DFT results

Within r²SCAN on HSE06 geometries, the nitrogen-manganese pair (N_i–Mn_Ga) in wurtzite GaN (charge -1, spin 2, about Cs symmetry, nucleus: N with 1 N at 1.41 Å, 2 Ga at 1.85 to 2.02 Å and 1 Mn at 1.92 Å, part of the defect, 1.92 Å from the atom with the most spin, mean of 2 alike) (remark: in a test radical the isotropic part was over 25% off the all-electron value) is found to have an isotropic hyperfine parameter A_iso of ¹⁴N of -0.70 MHz and an axial part b of the ¹⁴N hyperfine interaction (A∥ = a_iso + 2b) of -1.64 MHz. Within harmonic transition-state theory on r²SCAN+rVV10//rev-vdW-DF2, bond scission in adsorbed SiHCH3 yielding SiCH3* + H* on the Si/Ti-terminated (131) plane of the C54 polymorph of TiSi2 (Miller indices for a < b < c) (remark: the same calculation in rev-vdW-DF2 missed its lab check on barriers) is found to have a log10 of the rate constant of the forward reaction in s⁻¹ at 200 °C of 9.9, a log10 of the rate constant of the forward reaction in s⁻¹ at 300 °C of 10.5, a log10 of the rate constant of the forward reaction in s⁻¹ at 400 °C of 11.0 and a 300 °C reverse rate constant per site at unit coverages, log10(k/s⁻¹) of 11.0. Within r²SCAN, amorphous Cu50Zr50 with one Cu atom replaced by P (arithmetic mean over sites) (remark: this method missed its lab check; a learned potential made the glass; only 1 site gave a value; sites were chosen for an easy hop of the host's atom) is found to have a ΔQ relative to Cu self-diffusion (ΔEm − Eb, vacancy mechanism, Eb > 0 for attraction) of 0.41 eV. Within r²SCAN+rVV10 on r²SCAN geometries, one impact of a neutral 25 eV F atom on free-standing single-layer hexagonal BN (incident along the normal, aimed at a point 0.1 Å from the highest B atom, on a line that passes 0.10 Å from B at the top and 1.38 Å from N at the top, slab at 0 K, at the moment of the greatest force on the projectile) (remark: not checked against measurements; one trajectory, not a mean) is found to have a potential energy relative to the slab at rest and the projectile at infinity of 13.99 eV.